DFT results

| Crystal | Space group | Case | Theory | Result |
|---|---|---|---|---|
| Te6O11Br2 | Cmcm | - | PBE+D3(BJ) | E_f -0.99 eV per atom |
| HfNb3Ti2C6 | C2/m | (100) surface, 19.9 Å film | AM05 | WF 3.77 eV |